Simulation summary

the study of adsorption in HSE06+D4 (starting from r2SCAN+rVV10's structures) predicts that the (211) surface of monoclinic Ti3HfMg4N8 (space group P2/m, #10) has an adsorption energy E_ads of CO calculated using HSE06 with the D4 dispersion correction of -1.22 eV.
DFT (r2SCAN) gives orthorhombic Hf2Sr3BaO7S (space group Cmmm, #65) a theoretical density of 6.41 g/cc, an energy above the convex hull of competing phases of 24 meV/atom and a cohesive energy Ec of 6.43 eV/atom.
DFT (r2SCAN) gives LiHf7Si7Te7 (space group P2/c) a theoretical density of 7.56 g/cc, a cohesive energy Ec of 5.11 eV/atom and a Fermi-level density of states of 0.235 per eV per atom.
DFT (r2SCAN) predicts that the (100) surface of tetragonal TaCu6O8 (space group I422, #97) has a surface energy γ of 0.53 J m⁻².
DFT (r2SCAN) predicts that a He_i center in rhombohedral Sc6C3N10 (space group R-3m, #166) has a binding energy Eb of one inserted He atom of -0.49 eV, a change in cell volume induced by one extra helium atom of 2.2 Å³ and a change in total magnetization of the cell upon insertion of one He atom of 0.00 μ_B.
DFT (r2SCAN) gives rocksalt lanthanum antimonide a modulus of rigidity of 33 GPa and an elastic modulus of 82 GPa.
Experimentally, Si (Fd-3m) has a surface energy of 1.24 J/m². DFT (r2SCAN) predicts that monoclinic silicon (space group C2/m, #12) has a Wulff-averaged surface energy of 0.78 J m⁻², a percentage of total facet area from the dominant form in the equilibrium morphology of 60 %, a degree of flatness of the equilibrium particle shape of 3.06, a Wulff shape elongation of 1.02, an equilibrium morphology sphericity of 0.73 and a formation energy of a 5-nanometer particle of 0.249 eV/atom.
DFT (r2SCAN) gives cubic Al3Mn2 (space group P4_132, #213) a net spin moment of 0.00 Bohr magnetons per atom.